{"compound": "tetragonal Cu1 Mg2 Mn1 Pt2 Ti2", "space_group": "P-4m2, No. 115", "method": "MACE-MPA-0 (machine-learned potential)", "V/N [Å^3/atom]": 15}
{"compound": "tetragonal CH₄P₂O", "space_group": "P-42₁m, No. 113", "system": "at 3 gigapascals", "method": "rVV10", "V/N [Å^3/atom]": 12}